Calculated properties

low-cristobalite SiO2(101) (single-silanol coverage: 4.9 nm⁻²), band of the O-H stretch of hydrogen-bonded OH bonded to Si (one mode per cell) at the reacting site after the step O-H* + Ru(EtCp)(dmpd) → O-Ru(EtCp)* + Hdmpd (dmpd = 2,4-dimethylpentadienyl), cell covering 1.6 square nanometres / GGA-PBEsol (remark: the product may have lower forms) / mean internuclear distance r of the bonds taking part in the stretch 0.995 Å